Q: What does DFT-PBEsol give for diffusion of carbon along the Σ3 (112)[1-10] symmetrical tilt grain boundary in face-centered cubic rhodium (remark: the same calculation in r2SCAN missed its lab check)?
A: The C interstitial migration barrier along [1-10] is 0.56 eV and the C interstitial migration barrier along [11-1] is 2.18 eV.